{"compound": "hydrolytic cleavage of the Ge–O bond in a Ge(OH)3-OSiH3 cluster representing the oxide of SiGe in water", "system": "A-type (associative) path, +1 explicit H2O, neat water", "method": "PBE0-D3(BJ)/SMD//B3LYP-D4", "remark": "this method missed its lab check; in ωB97M-V/SMD it lies below a neighboring minimum, so is no barrier from that side", "first transition-state free energy referenced to the reactants at infinite separation (germanium–oxygen bond formation, 25 °C) [kJ mol⁻¹]": 32.4}